Formula  Case  Method  Remark  R(Cl-Si) in the transition-state geometry, new bond [angstrom]  Transition-state interatomic distance of the Ge–Ge bond made in the reaction [angstrom]  Transition-state interatomic distance of the Ge–Cl bond broken in the reaction [angstrom]  Lower-bound estimate of the transition structure's imaginary frequency [cm⁻¹]
otherwise adsorbate-free Si$_{0.5}$Ge$_{0.5}$(001) 2×1 surface, epitaxially strained to Si (−2.0%)  reaction GeCl3* → GeCl2* + Cl* (decomposition of an adsorbed fragment; the group's Cl moves to a surface Si atom that is two bonds from its site, and its Ge atom bonds to a surface Ge atom that is two bonds from its site) at the two atoms of one dimer (Si-GeCl3 and Si-Cl), 2.36 nm² cell  r2SCAN+rVV10  one random arrangement of the alloy; the reference surface relaxed to a lower form; the surface rearranged as it relaxed  2.11  3.89  3.77  75